Simulation summary

SnSTe (Pm), 2D form, 2 monolayers; PBE+D3(BJ); cleavage energy: 0.4 J/m²
1T-titanium diselenide, 2D form, 3 monolayers; PBE+D3(BJ); cleavage energy: 0.6 J/m²